First-principles data

When beta-tin nitride(0001) surface (P63/m, no. 176) (t_film = 6.9 Å) is calculated with PBE, the calculated energy band gap is 0.23 eV. In experiments on bulk Sn3N4 (γ, spinel, Fd-3m), the band gap is 1.55 eV.